First-principles data

crystal  symmetry  case  functional  result
Al10NiMo  R-3  Pd atom occupying a Ni lattice site, 1 in 4  r2SCAN  cell parameter a 4.904 Å; c 26.03 Å; ⟨d_NN⟩ (dopant site, 12-fold coordination) 2.792 Å; per-atom volume change ΔV/V_0 0.708 %
SnPb3S4  P21/m  (010) facet, 8.3 Å film  SCAN+rVV10  E_vac − E_VBM 4.86 eV